First-principles data

TiHf2VO8 (C222), +1% biaxial strain in the (100) plane / WC / density of states within about 0.4 eV of the Fermi level: 0.277 states/eV per atom / spin polarisation near the Fermi level: 94.72 % / largest spin moment on one atom: 0.924 μB
intermetallic Hf4Pd2AgAu5 (I4mm), ordered I4mm structure with 10% unlike-atom pairs / LAK / density of states within about 0.4 eV of the Fermi level: 0.294 states/eV per atom
TaNbW2Co8 (P3m1), -3% uniaxial strain along [1-100] / HSE06 / density of states within about 0.4 eV of the Fermi level: 0.682 states/eV per atom / energy relative to the unstrained cell: 13.82 meV/atom / uniaxial stress, positive in tension: -10.65 GPa
scandium niobium oxide (ScNb2O6) (P2_1), +1% uniaxial strain parallel to [100] / r²SCAN / density of states within about 0.4 eV of the Fermi level: 0.379 states/eV per atom / energy relative to the unstrained cell: 0.509 meV/atom / uniaxial stress, positive in tension: 1.590 GPa
lithium scandium palladium germanide (LiScPdGe) (P-43m) / AM05 / density of states within about 0.4 eV of the Fermi level: 0.472 states/eV per atom
intermetallic MoW5Ir4Ni2 (Cm), under biaxial strain of +2.4% in the (001) plane / r²SCAN / density of states within about 0.4 eV of the Fermi level: 0.741 states/eV per atom / mean in-plane stress, positive in tension: 9.395 GPa
gold gallium selenide (Au2GaSe3) (Cc) / HSE06 / density of states within about 0.4 eV of the Fermi level: 0.340 states/eV per atom
hafnium titanium tantalum silicide (Hf3TiTa4Si4) (Amm2), -1% uniaxial strain parallel to [010] / r²SCAN / density of states within about 0.4 eV of the Fermi level: 0.454 states/eV per atom / energy relative to the unstrained cell: 1.958 meV/atom / uniaxial stress, positive in tension: -3.614 GPa
L12 FePd3 (Pm-3m), no spin / vdW-DF-cx / density of states within about 0.4 eV of the Fermi level: 2.200 states/eV per atom / energy relative to the ferromagnetic start: 1332 meV per Fe atom
PtAgF6 (R-3), started as P-1 / PBEsol / density of states within about 0.4 eV of the Fermi level: 0.739 states/eV per atom / energy relative to the R-3 structure: 0.00 meV/atom
intermetallic TaNb3W2Mo6 (Immm), at p = 6 GPa / r²SCAN / density of states within about 0.4 eV of the Fermi level: 0.476 states/eV per atom
intermetallic YMn3Ga9 (C2/m), +3% uniaxial strain parallel to [001] / PBEsol / density of states within about 0.4 eV of the Fermi level: 0.642 states/eV per atom / spin polarisation near the Fermi level: -12.22 % / largest spin moment on one atom: 1.801 μB / energy relative to the unstrained cell: 4.970 meV/atom / uniaxial stress, positive in tension: 3.443 GPa
C3 Ge1 Si3 (R3m), at p = 5 GPa / PBEsol / density of states within about 0.4 eV of the Fermi level: 0.198 states/eV per atom
Ir3 Pt4 Rh1 Sc4 Zn4 (P-43m) / LDA (VWN) / density of states within about 0.4 eV of the Fermi level: 0.396 states/eV per atom
D024 TiPt3, (10-10)-plane biaxial strain: +1.5%, cell clamped out of plane / PBEsol / density of states within about 0.4 eV of the Fermi level: 0.562 states/eV per atom / energy relative to the unstrained cell: 11.45 meV/atom / mean in-plane stress, positive in tension: 8.401 GPa
Nb3Mn5Co3Zn (P3m1), +1.5% uniaxial strain along [0001], other dimensions held / PBEsol / density of states within about 0.4 eV of the Fermi level: 1.185 states/eV per atom / spin polarisation near the Fermi level: -3.90 % / largest spin moment on one atom: 0.785 μB / energy relative to the unstrained cell: 3.174 meV/atom / uniaxial stress, positive in tension: 5.539 GPa